Calculated properties

## W4S5Se3 in P3m1, pressure: 0.5 GPa
SOGGA11 results
calculated direct gap Eg,dir: 0.842 eV

## Mg2PbGeAs4 in I-4
DFT-HSE06 results
formation energy per atom: -0.29 eV per atom

## CdZn5S4Se2 in P3m1
DFT-PBEsol results
lowest ω_opt(Γ) (< 0 if imaginary): 29.08 1/cm

## Mn2FePt9 in P-3m1
DFT-PBEsol results
average volume per atom: 14.5 Å³/atom

## PtNiSe4 in C2/m
rVV10 results
remark: without LO-TO splitting
maximum zone-center phonon frequency (no LO-TO splitting): 240 1/cm

## BaIrSiO6 in P312
HSE12s results
remark: without LO-TO splitting
maximum zone-center phonon frequency (no LO-TO splitting): 808 1/cm

## InGa3Sb4 in Pmm2
DFT-PBEsol results
remark: without LO-TO splitting
maximum zone-center phonon frequency (no LO-TO splitting): 213 1/cm

## Ni5Al3 in Cmmm, (100) in-plane biaxial strain of -1%
DFT (LDA) results
average volume per atom: 10.9 Å³/atom

## WNbMo4 in P-3m1
SCAN+rVV10 results
remark: doubtful
density of electronic states g(E) within roughly 0.2 eV on either side of the Fermi level: 0.493 states/eV per atom

## Ba2Sc2P2N in I4/mmm
DFT-r2SCAN results
remark: doubtful: it relaxed to a cell whose proportions differ from the given one's by over 8%
density of electronic states g(E) within roughly 0.2 eV on either side of the Fermi level: 0.409 states/eV per atom
Hill shear modulus: 18.48 GPa
E_VRH: 45.30 GPa
elastic constant C11: 136.1 GPa
elastic constant C12: 30.10 GPa
elastic constant C13: 6.31 GPa

## double perovskite K2LiScF6
DFT-r2SCAN results
crystallographic density Dx: 3.042 g/cm^3
average distance from each atom to its closest neighbor: 2.189 angstrom
a-axis length: 8.107 angstrom
mean bond length between the Sc site and its 6 nearest neighbours: 2.017 angstrom

## Ca3Zn2P4 in C2/m
MACE-MPA-0 (machine-learned potential) results
B0: 59 GPa

## NbRh in P4/mmm, +1.2% [100]/[001] shear strain
DFT-HSE06 results
remark: without LO-TO splitting
maximum zone-center phonon frequency (no LO-TO splitting): 224 1/cm

## IrPt in P4/mmm
HISS results
calculated Eg: 0.00 eV

## Ca2Pd3Cu in R-3m
DFT-PBEsol results
formation energy per atom: -0.61 eV per atom

## In3Ga2N4As in R3m, +1.5% uniaxial strain parallel to [0001]
PET-OMAD-S (machine-learned potential) results
lowest ω_opt(Γ) (< 0 if imaginary): 43.48 1/cm